rev-vdW-DF2 predicts that MoO₂F₂* dissociation to MoO₂F* + F* on NH/Mo(110) with 10.7 NH species/nm² (surface cell area 1.12 nm²) (remark: the barrier may be too high, as the path starts above the reactants' lowest state; the layer rearranges into a higher form than its reference, and a lower one may exist) has a breaking Mo-F bond distance at the TS of 2.44 Å, a transition-state imaginary-mode wavenumber with immobile slab atoms, sign dropped of 106 cm-1, a total net Bader charge of the adsorbed species in the TS geometry of -1.71 e and a ZPE(TS) − ZPE(reactant state) of -0.01 eV.